{"formula": "CH₂CH₂OH adsorbed on ethylbenzene-precovered Mo(110) (1.7 PhEt/nm²)", "case": "1.75 nm² cell, PhEt: ethylbenzene", "xc": "optB88-vdW//rev-vdW-DF2", "remark": "the same calculation in rev-vdW-DF2 missed its lab check on clean surfaces; the search may have missed a lower arrangement of the layer; the clean surface was searched harder than the layer; the clean surface's cell may differ in width", "change in adsorption energy relative to the clean surface (positive = weaker binding) [eV]": 0.24}
{"formula": "(CH3)3CNH2 adsorbed on Ru(0001) precovered with 2.9 tmm per nm²", "case": "1.02 nm² cell, tmm: trimethylenemethane", "xc": "optB88-vdW//rev-vdW-DF2", "remark": "the same calculation in rev-vdW-DF2 missed its lab check on clean surfaces; it binds differently on the clean surface", "change in adsorption energy relative to the clean surface (positive = weaker binding) [eV]": 0.96}